## clean Co(0001) surface, surface Co atom (bonded to 9 Co, and to O of the adsorbate; 0.1 Å below the adsorbate-free surface's top heavy atom; one of 2 alike) beside intact adsorbed MoOCl4, θ = 1.19 nm⁻²
RPBE ΔSCF on r2SCAN+rVV10 geometries results
remark: its lab check passed, but had no case like this; at best metastable, as a reacted form is lower; about the mean of a spin-split line
core-level Co 2p3/2 binding-energy shift (relative to the substrate's own line): -0.07 eV